Simulation summary

Q: What does r2SCAN give for a neutral Ti antisite on the Zn site (next to 1 Ti, 6 Zn and 7 Zr) in Zn6TiZr5 in Cmmm (36-atom cell)?
A: The density of states N(E) averaged over approximately E_F ± 0.4 eV is 0.701 states/eV per atom.

Q: What does r2SCAN+D3(BJ)-ATM give for a neutral interstitial C atom in Rh9Y2Ca in C2/m (36-atom cell)?
A: The density of states N(E) averaged over approximately E_F ± 0.4 eV is 0.861 states/eV per atom.

Q: What does r2SCAN+D3(BJ) give for a neutral Ca vacancy defect in RbCaCl3 (rubidium calcium trichloride) in R3c (40-atom cell)?
A: The total magnetic moment per cell is 2 μB and the maximum site-projected spin moment is 0.239 μB.

Q: What does r2SCAN give for a substitutional Se impurity at the Te site (site 1 of 3) in Hg2Cd2STe3 in Pmm2 (1 in 12)?
A: The energy of substitution is -0.22 eV.

Task: estimate the PBEsol+DMFT result for a substitutional Lu impurity at the Mn site in CrB-type manganese monoboride (25% Lu).
Answer: largest long-lived d-shell local moment in the paramagnetic state 2.044 μB and largest equal-time local magnetic moment of any d shell 2.755 μB

Q: What does optB88-vdW give for Sn substituting for Y in Y2Si2O7 in P21/m (1 in 8)?
A: The total magnetic moment per cell is 1 μB and the maximum site-projected spin moment is 0.407 μB.

Task: estimate the HISS+SOC result for the (11-20) surface of YHfP2 in R-3m (7.6 Å film).
Answer: calculated E_gap 0.00 eV

Task: estimate the r2SCAN+D3(BJ) result for the (111) surface of YbSn3 in Pm-3m (8.0 Å film) (remark: 4f levels left out).
Answer: calculated E_gap 0.00 eV